When the reaction O-H* + O-Si(SiCl3)Cl2* → (O)2Si(SiCl3)Cl* + HCl (later ligand exchange; following O-H* + Si2Cl6 → O-Si(SiCl3)Cl2* + HCl; the grafted Si is bonded to one O of the surface; SiCl3 = trichlorosilyl) on Si(100) (2×1) dimer surface, one OH and one H per dimer, OH on the same-side atom of successive dimers (1.18 nm² surface cell) is calculated with ωB97M-V//r²SCAN+rVV10 (remark: not checked against measurements; includes a rearrangement after desorption; may be largely strain), the energy needed to release the adsorbed product into the gas phase is -0.14 eV.
We ran r²SCAN+rVV10 on the etch step (*O)3SiH + HF(g) + HF(g) → (*O)2SiHF + *OH + HF(g) (HF breaking the Si-O back bond, with a second HF as the proton's relay) on α-cristobalite SiO2(101) with 4.9 Si-H per nm² (1.63 nm² cell) (remark: not checked against measurements; a better way to the gas may need less) and found that its energy required to desorb the volatile reaction product is 0.36 eV.